When the reaction Ru(acac)2(CO)2(g) + 8 O2(g) → Ru(s) + 10 CO2(g) + 2 CO(g) + 7 H2(g) (acac: acetylacetonate) is calculated with RPBE//rev-vdW-DF2 (remark: this method missed its lab check, putting depositions too far uphill), the reaction energy (electronic) is -28.61 eV, the thermodynamic driving force as ΔG of reaction at 200 °C, each gas at 1 bar is -35.85 eV, the thermodynamic driving force as ΔG of reaction at 300 °C, each gas at 1 bar is -37.09 eV and the thermodynamic driving force as ΔG of reaction at 400 °C, each gas at 1 bar is -38.34 eV. We ran rev-vdW-DF2 on the reaction Mo(C6H6)2(g) + 6 CH3CH(CH3)OH(g) → Mo(s) + 6 CH3C(CH3)O(g) + 6 C2H4(g) (remark: this method missed its lab check, putting depositions too far uphill) and found that its reaction energy (electronic) is 4.31 eV, its thermodynamic driving force as ΔG of reaction at 200 °C, each gas at 1 bar is -1.07 eV, its thermodynamic driving force as ΔG of reaction at 300 °C, each gas at 1 bar is -2.05 eV and its thermodynamic driving force as ΔG of reaction at 400 °C, each gas at 1 bar is -3.03 eV. When the reaction Ir(C2H4)2(acac)(g) + 7 HCOOH(g) → Ir(s) + 16 CO(g) + 29/2 H2(g) (acac: acetylacetonate) is calculated with RPBE//rev-vdW-DF2 (remark: this method missed its lab check, putting depositions too far uphill), the reaction energy (electronic) is 16.87 eV, the thermodynamic driving force as ΔG of reaction at 200 °C, each gas at 1 bar is -1.63 eV, the thermodynamic driving force as ΔG of reaction at 300 °C, each gas at 1 bar is -4.71 eV and the thermodynamic driving force as ΔG of reaction at 400 °C, each gas at 1 bar is -7.81 eV. When the reaction Rh(hfac)(CO)2(g) + 4 O3(g) + 1/2 H2(g) → Rh(s) + CF3CHO(g) + CF2O(g) + 2 CO2(g) + 2 CO(g) + 4 O2(g) + HF(g) (hfac: hexafluoroacetylacetonate) is calculated with RPBE//rev-vdW-DF2 (remark: this method missed its lab check, putting depositions too far uphill), the reaction energy (electronic) is -13.11 eV, the thermodynamic driving force as ΔG of reaction at 200 °C, each gas at 1 bar is -17.29 eV, the thermodynamic driving force as ΔG of reaction at 300 °C, each gas at 1 bar is -18.14 eV and the thermodynamic driving force as ΔG of reaction at 400 °C, each gas at 1 bar is -18.97 eV.